Calculated properties

CCl3F3Ge [C2/m] / rVV10 / volume: 21.1 Å³/atom
NiPtCoSi3 [No. 25], +1% (100) biaxial strain / PET-OMat-S (machine-learned potential) (remark: doubtful: it relaxed to a cell whose proportions differ from the given one's by over 8%) / volume: 13.8 Å³/atom